Computed values

LiAg7 (Fm-3m); r²SCAN; density of states within about 0.2 eV of the Fermi level: 0.279 states/eV per atom; shear modulus (Hill average): 33.18 GPa; Young's modulus (Hill average): 88.83 GPa; elastic constant C11: 115.6 GPa; elastic constant C12: 79.73 GPa; elastic constant C44: 50.02 GPa
ordered In0.5Ga0.5As (No. 115), lattice fixed to that of InGaP2; PBE; bulk modulus: 91 GPa